First-principles data

Task: estimate the r²SCAN result for orthorhombic Sc2Ag in Pnma, no. 62.
Answer: hyperbolic window width 0.00 eV and mean interband ε″ (800–2500 nm) 33

Q: What does r²SCAN give for orthorhombic SrPd5Sn2 in Immm, no. 71?
A: The hyperbolic window width is 0.00 eV and the mean interband ε″ (800–2500 nm) is 37.

Task: estimate the r²SCAN result for Sr2AuIn3 in Fmmm.
Answer: hyperbolic window width 0.00 eV and mean interband ε″ (800–2500 nm) 23

Task: estimate the r²SCAN result for tetragonal Ca2Au4InAl3 in P-4m2, no. 115.
Answer: hyperbolic window width 0.00 eV and mean interband ε″ (800–2500 nm) 48

Task: estimate the r²SCAN result for Ti2PdN in R3m.
Answer: hyperbolic window width 0.00 eV and mean interband ε″ (800–2500 nm) 44

Task: estimate the r²SCAN result for Ta2NbW in P4/mmm.
Answer: hyperbolic window width 0.00 eV and mean interband ε″ (800–2500 nm) 12

Task: estimate the r²SCAN result for tetragonal RhPt4Cu3 in I4/mmm, no. 139.
Answer: hyperbolic window width 0.00 eV and mean interband ε″ (800–2500 nm) 81

Q: What does r²SCAN give for monoclinic SrNiZn11 in C2/m, no. 12?
A: The hyperbolic window width is 0.00 eV and the mean interband ε″ (800–2500 nm) is 54.

Q: What does r²SCAN give for tetragonal TaNb2W5 in I4/mmm, no. 139?
A: The hyperbolic window width is 0.00 eV and the mean interband ε″ (800–2500 nm) is 30.

Task: estimate the r²SCAN result for Au4Zn2AlSn in R-3m.
Answer: hyperbolic window width 0.00 eV and mean interband ε″ (800–2500 nm) 51

Task: estimate the r²SCAN result for hexagonal TmZnGa in P63/mmc, no. 194.
Answer: hyperbolic window width 0.08 eV and mean interband ε″ (800–2500 nm) 37

Q: What does r2SCAN+rVV10 give for monoclinic HgPtCl5 in C2/c, no. 15?
A: The hyperbolic window width is 1.35 eV and the mean interband ε″ (800–2500 nm) is 0.14.